[r²SCAN] La2Rh4InSb3 (P-4m2): absolute value of the nuclear quadrupole coupling constant of indium = 153 MHz, frequency of the uppermost In NQR line = 25.5 MHz